DFT results

Formula	Symmetry	System	Theory	Remark	Result
InP	F$\bar{4}$3m, no. 216	ordered substitutional alloy with Cd occupying 1/8 of the In sites, neutral In$_{7}$CdP$_{8}$ supercell, space group F$\bar{4}$3m, uniaxial tension along [111], all other stress components relaxed	DFT-PBEsol	-	true tensile stress (at 1% tensile strain) 0.83 GPa; true tensile stress (at 2.5% tensile strain) 2.10 GPa; true tensile stress (at 5% tensile strain) 4.29 GPa; true tensile stress (at 7.5% tensile strain) 6.52 GPa; true tensile stress (at 10% tensile strain) 8.68 GPa; true tensile stress (at 12.5% tensile strain) 10.5 GPa
trigonal HfS$_{2}$	P$\bar{3}$m1, no. 164	1T polytype, uniaxial tension along [2$\bar{1}$$\bar{1}$0], all other stress components relaxed	r2SCAN+rVV10	past the first instability in r2SCAN+rVV10	true tensile stress (at 25.6% tensile strain) 20.2 GPa
cubic BAs	F$\bar{4}$3m, no. 216	uniaxial strain ε$_{zz}$, z ⊥ (100), ε$_{xx}$ = ε$_{yy}$ = ε$_{xy}$ = 0	DFT (r2SCAN)	-	true tensile stress (at 18% tensile strain) 40.0 GPa; true tensile stress (at 21% tensile strain) 44.3 GPa; true tensile stress (at 24% tensile strain) 47.7 GPa; true tensile stress (at 27% tensile strain) 49.9 GPa; true tensile stress (at 30% tensile strain) 51.2 GPa; true tensile stress (at 33% tensile strain) 51.6 GPa
tetragonal TiAl	P4/mmm, no. 123	L1₀, uniaxial strain perpendicular to (110), in-plane lattice clamped	DFT-PBEsol	past the first instability in r2SCAN	true tensile stress (at 12% tensile strain) 15.9 GPa; true tensile stress (at 15% tensile strain) 17.9 GPa; true tensile stress (at 18% tensile strain) 19.2 GPa; true tensile stress (at 21% tensile strain) 20.1 GPa; true tensile stress (at 24% tensile strain) 20.3 GPa; true tensile stress (at 27% tensile strain) 20.3 GPa
TiAl3	I4/mmm	D022 structure, in tension along [001], other stresses relaxed	RPBE	-	true tensile stress (at 15% tensile strain) 19.8 GPa; true tensile stress (at 17.5% tensile strain) 21.3 GPa; true tensile stress (at 20% tensile strain) 22.3 GPa
hexagonal MoS$_{2}$	P6$_{3}$/mmc, no. 194	2H, tensile loading ∥ [10$\bar{1}$0], uniaxial stress state	r2SCAN+rVV10	-	true tensile stress (at 30% tensile strain) 25.0 GPa
TiN	Fm$\bar{3}$m, no. 225	ordered substitutional alloy with Cl occupying 1/8 of the N sites, neutral Ti8N7Cl cell of symmetry Fm-3m, in tension along [100], other stresses relaxed	DFT-PBEsol	-	true tensile stress (at 1% tensile strain) 4.94 GPa; true tensile stress (at 2.5% tensile strain) 11.3 GPa; true tensile stress (at 5% tensile strain) 19.1 GPa; true tensile stress (at 7.5% tensile strain) 23.7 GPa; true tensile stress (at 10% tensile strain) 26.0 GPa; true tensile stress (at 12.5% tensile strain) 27.2 GPa
LiF	Fm-3m	in tension along [111], other stresses relaxed	RPBE	past the first instability in r2SCAN	true tensile stress (at 17.5% tensile strain) 19.1 GPa; true tensile stress (at 20% tensile strain) 21.0 GPa; true tensile stress (at 22.5% tensile strain) 22.8 GPa; true tensile stress (at 25% tensile strain) 24.3 GPa; true tensile stress (at 27.5% tensile strain) 25.7 GPa; true tensile stress (at 30% tensile strain) 26.8 GPa
Cu	Fm-3m	ordered alloy with Au on 1 of 16 Cu sites, neutral Cu15Au cell of symmetry Im-3m, in tension along [110], other stresses relaxed	DFT-PBEsol	-	true tensile stress (at 10% tensile strain) 4.41 GPa
hexagonal Co	P6$_{3}$/mmc, no. 194	uniaxial tension along [0001] superimposed on a constant hydrostatic pressure of 4 GPa, other stress components relaxed, stress and strain relative to the hydrostatic state	DFT (r2SCAN)	past the first instability in PBEsol	true tensile stress (at 27.5% tensile strain) 41.5 GPa; true tensile stress (at 30% tensile strain) 42.2 GPa; true tensile stress (at 32.5% tensile strain) 42.4 GPa; true tensile stress (at 35% tensile strain) 42.1 GPa; true tensile stress (at 37.5% tensile strain) 41.6 GPa; true tensile stress (at 40% tensile strain) 40.6 GPa
cubic V	Im$\bar{3}$m, no. 229	under [111] uniaxial tensile stress	DFT (r2SCAN)	-	true tensile stress (at 1% tensile strain) 0.51 GPa; true tensile stress (at 2.5% tensile strain) 1.69 GPa; true tensile stress (at 5% tensile strain) 3.50 GPa; true tensile stress (at 5.6% tensile strain) 3.65 GPa; true tensile stress (at 6.2% tensile strain) 3.71 GPa; true tensile stress (at 6.9% tensile strain) 3.72 GPa
W	Im$\bar{3}$m, no. 229	ordered substitutional alloy with Li occupying 1/16 of the W sites, W$_{15}$Li cell in Pm-3m, no net charge, uniaxial-stress tension in [100], other stress components zero	DFT (r2SCAN)	-	true tensile stress (at 1% tensile strain) 3.68 GPa; true tensile stress (at 2.5% tensile strain) 8.74 GPa; true tensile stress (at 5% tensile strain) 16.1 GPa; true tensile stress (at 7.5% tensile strain) 21.7 GPa; true tensile stress (at 10% tensile strain) 25.2 GPa; true tensile stress (at 12.5% tensile strain) 27.2 GPa
cubic SiC	F$\bar{4}$3m, no. 216	under [210] uniaxial tensile stress	RPBE	-	true tensile stress (at 30% tensile strain) 54.6 GPa; true tensile stress (at 32.5% tensile strain) 53.8 GPa; true tensile stress (at 35% tensile strain) 52.5 GPa
tetragonal TaAl$_{3}$	I4/mmm, no. 139	D0_22, constant P = 4 GPa, tension ∥ [001], other stress components relaxed, stress and strain relative to the hydrostatically compressed cell	DFT (r2SCAN)	past the first instability in r2SCAN	true tensile stress (at 32.5% tensile strain) 36.3 GPa